Calculated properties

crystal	symmetry	system	observed	functional	remark	surface energy [J m⁻²]
Al1 Au1 S3(0 1 0) surface	#9	22.5 Å thick film	-	PET-OMat-S (machine-learned potential)	-	0.09
ordered AlP0.5As0.25Sb0.25(11-20) surface	#160	10.1 Å thick film	-	PET-OMat-S (machine-learned potential)	-	0.62
wurtzite GaN	P63mc	(10-10) surface, 11.0 Å film	-	PBEsol	-	1.77
ordered W0.5Mo0.5C(10-10) surface	#164	10.1 Å thick film	-	PBEsol	doubtful: it includes the strain energy of another functional's geometry	2.63
Fe2 Pd1 Pt1(1 1 0) surface	#47	6.5 Å thick film	-	PBE	doubtful: it includes the strain energy of another functional's geometry	1.67
ordered Ga0.8Al0.2As(1 0 0) surface	#82	4.5 Å thick film	-	PBEsol	-	1.10
delafossite LaCuO2(11-20) surface	-	3.8 Å thick film	-	PBEsol	-	0.68
Ba1 Sn1(0 0 1) surface	#63	4.7 Å thick film	-	PBE	-	0.49
baddeleyite-type hafnium dioxide(0 1 0) surface	-	7.7 Å thick film	-	MACE-MPA-0 (machine-learned potential)	-	2.41
ilmenite cadmium metastannate(11-20) surface	#148	5.5 Å thick film	-	PBE	doubtful: it includes the strain energy of another functional's geometry	0.93
Ga	Cmce	(010) surface, 7.8 Å film	Ga (Cmce): mean surface energy = 0.77 J/m² (293 K)	PET-MAD-S 1.6 (machine-learned potential)	-	0.97
cubic K2SiF6	Fm-3m	(110) surface, 11.5 Å film	-	PET-OMat-S (machine-learned potential)	-	0.18
stishovite (silicon dioxide)	#136	(0 0 1) facet, 4.0 Å thick film	SiO2 (amorphous): mean surface energy = 0.259 J/m² (296 K, surface enthalpy, dried precipitated silica gel, heat of solution calorimetry)	MACE-MPA-0+D3(BJ) (machine-learned potential)	-	3.15
Al1 Co2(11-20) surface	#164	4.0 Å thick film	-	r2SCAN	doubtful: it includes the strain energy of another functional's geometry	2.25
InN (indium(III) nitride)	-	(10-10) facet, 6.2 Å thick film	-	revPBE+D3(BJ)	doubtful: it includes the strain energy of another functional's geometry	1.52
NiPt	R-3m	(11-20) surface, 8.0 Å film	-	revPBE	-	2.15